Calculated properties

According to r2SCAN+rVV10 with HSE06 band edges, a CaMg2Sb2(10-11) (P-3m1)/magnesium fluoride (101) (P42/mnm) heterostructure has a valence offset (film less substrate) of 7.40 eV and a conduction offset (film less substrate) of -1.06 eV. According to r2SCAN+rVV10 with dielectric-dependent hybrid r2SCAN band edges, an AlGaAs2(112) (P-4m2) [zincblende (110)]/Ga2AsP(100) (P-4m2) [zincblende (110)] heterostructure, coincidence cell 2 (remark: not checked against measurements) has a valence offset (film less substrate) of -0.07 eV and a conduction offset (film less substrate) of -0.06 eV.